DFT results

According to r2SCAN, MgZnO2 (P-4m2) ((001) in-plane biaxial strain of -1%) has a strain normal to the (001) plane of 1.423 %.
According to r2SCAN, AgCuIn2Te4 (I-42m) ((001) in-plane biaxial strain of -2%) has a strain normal to the (001) plane of 2.532 %.
At the r2SCAN level, stannite copper cadmium germanium selenide ((001) in-plane biaxial strain of -1.2%) shows a strain normal to the (001) plane of 1.623 %.
According to r2SCAN+D3(BJ), TaNb3Se2 (P4mm) ((001) in-plane biaxial strain of +3%) has a strain normal to the (001) plane of -2.033 %.